[SCAN] KRbSn2S3 in R-3m (remark: doubtful: it includes the strain energy of another functional's geometry): formation energy = -0.8 eV/atom